[HSE06] stannite-type Cu2CdGeTe4: ΔHf = -0.30 eV/atom
[r²SCAN+U] Zn4Fe4Rh3TiO16 [P-1]: ΔHf = -1.69 eV/atom
[HSEsol] Y7In8AlTe16 [R-3m]: ΔHf = -1.02 eV/atom
[r2SCAN] Zr5Hg4 [P63/mcm]: ΔHf = -0.21 eV/atom